Compound; Space group; Functional; Modulus of elasticity in shear [GPa]; Elastic modulus (E) [GPa]
TaNbO5; P-1; r2SCAN; 70; 178
Cd3Mg2Sr; P6/mmm; r2SCAN; 29; 71
AlTc3Mo2W; P4/mmm; PBEsol; 125; 324
CaCrP2O7; Cc; r2SCAN+U; 46; 119